Simulation summary

Task: estimate the DFT (PBEsol) result for AsBiHf<sub>4</sub>Sb<sub>2</sub>Ti<sub>4</sub> in Amm2, no. 38.
Answer: formation energy -0.54 eV/atom

Task: estimate the LC-ωPBE result for ordered Cd<sub>0.8</sub>Zn<sub>0.2</sub>Te in I-4m2, no. 119.
Answer: calculated smallest direct gap 6.195 eV, shear modulus (Hill average) 19.08 GPa, Young's modulus (Hill average) 50.93 GPa, elastic constant C11 80.74 GPa, elastic constant C12 28.51 GPa and elastic constant C13 43.40 GPa
In the lab, Cd0.8Zn0.2Te (alloy, F-43m) shows an optical gap of 1.57 eV (300 K, transmission cut-on energy, optical transmission).

Task: estimate the DFT (PBEsol) result for Al<sub>2</sub>Cu<sub>2</sub>S<sub>2</sub>SeTe in P1, no. 1.
Answer: bulk modulus 76 GPa

Q: What does BEEF-vdW give for BeCd<sub>3</sub>Se<sub>2</sub>Te<sub>2</sub> in Cmm2, no. 35?
A: The volume is 29.8 Å³/atom.